r2SCAN+rVV10 predicts that a polar orthorhombic Hf0.5Zr0.5O2(111) thin film (space group Pca2_1) with rhodium (111) top and bottom electrodes shorted together (6 cation planes thick, ordered alloy, fcc Rh strained to fit the film, abrupt single-domain model, polarization counted from cubic fluorite, polarized from bottom to top, with one O vacancy just above cation plane 4 from the bottom (by its place in the cubic fluorite), on a site that is threefold in the bulk, one per 45 Å², neutral cell) (remark: not checked against measurements; the defect may be spread over several sites) has a post-relaxation distance from the vacant lattice site to the closest Zr of 2.02 Å, a post-relaxation distance from the vacant lattice site to the closest O of 1.65 Å and a post-relaxation distance from the vacant lattice site to the closest Hf of 2.26 Å.
r2SCAN+rVV10 gives a polar orthorhombic Hf0.5Zr0.5O2(111) thin film (space group Pca2_1) with iridium (111) top and bottom electrodes shorted together (6 cation planes thick, ordered alloy, fcc Ir strained to fit the film, abrupt single-domain model, polarization counted from cubic fluorite, polarized from bottom to top, with one O vacancy just above cation plane 4 from the bottom (by its place in the cubic fluorite), on a site that is fourfold in the bulk, one per 45 Å², neutral cell) (remark: not checked against measurements) a post-relaxation distance from the vacant lattice site to the closest Zr of 2.18 Å, a post-relaxation distance from the vacant lattice site to the closest O of 2.41 Å and a post-relaxation distance from the vacant lattice site to the closest Hf of 2.24 Å.